Q: What does r2SCAN on HSE06 geometries give for substitutional Bi neighboring substitutional S in diamond-cubic Ge in Fd-3m (at the measured lattice, charge 0, spin 1/2, about Cs symmetry, nucleus: Ge with 4 Ge at 2.44 to 2.45 Å, 2.44 Å from the atom with the most spin, mean of 2 alike) (remark: this charge is never the stable one; sensitive to the k-mesh; the isotropic part lacks core polarization)?
A: The isotropic ⁷³Ge hyperfine constant is -21.9 MHz and the b(⁷³Ge) (hyperfine tensor with A∥ = a + 2b) is -2.44 MHz.